SiO2/Si(110) stack, interstitial H (charge +1; 7.8 Å into the Si from the interface; nearest its centre are H at 0.0 Å, Si at 1.6 Å and Si at 1.6 Å) in a stack | PBEsol on HSE06 geometries (remark: atoms' shifts narrowly missed their lab check; one small model of the interface) | initial-state Si 2p binding-energy shift caused by the defect (mean over 2 atoms 1.6 Å from the defect's centre) 0.94 eV | initial-state Si 2p binding-energy shift caused by the defect (one atom 2.9 Å from the defect's centre) 0.35 eV | initial-state Si 2p binding-energy shift caused by the defect (mean over 2 atoms 3.0 Å from the defect's centre) 0.35 eV | initial-state Si 2p binding-energy shift caused by the defect (mean over 3 atoms 3.2 Å from the defect's centre) 0.38 eV | initial-state Si 2p binding-energy shift caused by the defect (mean over 4 atoms 3.8 Å from the defect's centre) 0.30 eV | initial-state Si 2p binding-energy shift caused by the defect (mean over 3 atoms 4.0 Å from the defect's centre) 0.29 eV
SiO2 on Si0.75Ge0.25(001) strained to Si, Ge vacancy (charge 0; 6.3 Å into the Si0.75Ge0.25 from the interface; nearest its centre are Si at 2.0 Å, Si at 2.0 Å and Ge at 2.0 Å) in a stack | PBEsol on HSE06 geometries (remark: atoms' shifts narrowly missed their lab check; one small model of the interface; the alloy is an ordered stand-in) | initial-state Si 2p binding-energy shift caused by the defect (one atom 2.0 Å from the defect's centre, the lower in value of 2 sorts there) 0.29 eV | initial-state Si 2p binding-energy shift caused by the defect (one atom 2.0 Å from the defect's centre, the higher in value of 2 sorts there) 0.53 eV | initial-state Ge 2p binding-energy shift caused by the defect (one atom 2.0 Å from the defect's centre) -0.02 eV | initial-state Si 2p binding-energy shift caused by the defect (one atom 2.1 Å from the defect's centre) 0.40 eV | initial-state Si 2p binding-energy shift caused by the defect (one atom 3.5 Å from the defect's centre) 0.19 eV | initial-state Si 2p binding-energy shift caused by the defect (one atom 3.6 Å from the defect's centre, the lower in value of 2 sorts there) 0.15 eV
SiO2 on the basal planes of 4H-SiC, C vacancy (charge 0; 6.4 Å into the 4H-SiC from the interface at the Si face (0001) of 4H-SiC; nearest its centre are Si at 1.8 Å, Si at 1.8 Å and Si at 1.9 Å) in a stack | PBEsol on HSE06 geometries (remark: atoms' shifts narrowly missed their lab check; one small model of the interface) | initial-state Si 2p binding-energy shift caused by the defect (mean over 2 atoms 1.8 Å from the defect's centre) 0.28 eV | initial-state Si 2p binding-energy shift caused by the defect (one atom 1.9 Å from the defect's centre, the lower in value of 2 sorts there) 0.08 eV | initial-state Si 2p binding-energy shift caused by the defect (one atom 1.9 Å from the defect's centre, the higher in value of 2 sorts there) 0.14 eV | initial-state C 1s binding-energy shift caused by the defect (mean over 2 atoms 2.9 Å from the defect's centre, the lower in value of 2 sorts there) 0.40 eV | initial-state C 1s binding-energy shift caused by the defect (one atom 2.9 Å from the defect's centre, the higher in value of 2 sorts there) 0.45 eV | initial-state C 1s binding-energy shift caused by the defect (one atom 3.0 Å from the defect's centre) 0.41 eV
SiO2 on Si0.5Ge0.5(001) biaxially strained to the Si lattice constant, interstitial H (charge +1; 0.4 Å into the amorphous SiO2 from the interface; nearest its centre are H at 0.0 Å, Si at 1.5 Å and O at 2.4 Å) in a stack | PBEsol on HSE06 geometries (remark: atoms' shifts narrowly missed their lab check; one small model of the interface; the alloy is an ordered stand-in; includes a wider rearrangement of the stack) | initial-state Si 2p binding-energy shift caused by the defect (one atom 3.0 Å from the defect's centre) 0.87 eV | initial-state Si 2p binding-energy shift caused by the defect (one atom 3.1 Å from the defect's centre) 1.35 eV | initial-state O 1s binding-energy shift caused by the defect (one atom 3.1 Å from the defect's centre) 0.28 eV | initial-state Si 2p binding-energy shift caused by the defect (mean over 2 atoms 3.2 Å from the defect's centre) 0.33 eV | initial-state Si 2p binding-energy shift caused by the defect (one atom 3.4 Å from the defect's centre) 0.33 eV | initial-state O 1s binding-energy shift caused by the defect (one atom 3.4 Å from the defect's centre) 0.26 eV
layer of SiO2 on top of Si3N4, O vacancy (charge +2; 5.2 Å into the amorphous SiO2 from the interface; nearest its centre are Si at 2.2 Å, O at 2.2 Å and O at 2.3 Å) in a stack | PBEsol on HSE06 geometries (remark: atoms' shifts narrowly missed their lab check; one small model of the interface) | initial-state Si 2p binding-energy shift caused by the defect (one atom 3.8 Å from the defect's centre) 1.56 eV | initial-state O 1s binding-energy shift caused by the defect (one atom 3.9 Å from the defect's centre) 0.98 eV | initial-state Si 2p binding-energy shift caused by the defect (one atom 4.0 Å from the defect's centre) 1.36 eV | initial-state Si 2p binding-energy shift caused by the defect (one atom 4.1 Å from the defect's centre) 0.90 eV | initial-state O 1s binding-energy shift caused by the defect (one atom 4.2 Å from the defect's centre) 0.81 eV
Si2N2O/Si(001) stack, O vacancy (charge 0; 0.5 Å into the amorphous Si2N2O from the interface; nearest its centre are Si at 1.3 Å, Si at 1.3 Å and O at 2.0 Å) in a stack | PBEsol on HSE06 geometries (remark: atoms' shifts narrowly missed their lab check; one small model of the interface) | initial-state Si 2p binding-energy shift caused by the defect (one atom 1.3 Å from the defect's centre, the lower in value of 2 sorts there) -0.26 eV | initial-state Si 2p binding-energy shift caused by the defect (one atom 1.3 Å from the defect's centre, the higher in value of 2 sorts there) 0.02 eV | initial-state O 1s binding-energy shift caused by the defect (one atom 2.0 Å from the defect's centre) 0.08 eV | initial-state N 1s binding-energy shift caused by the defect (one atom 2.4 Å from the defect's centre) 0.24 eV | initial-state N 1s binding-energy shift caused by the defect (one atom 2.5 Å from the defect's centre) 0.22 eV | initial-state N 1s binding-energy shift caused by the defect (one atom 2.8 Å from the defect's centre) 0.05 eV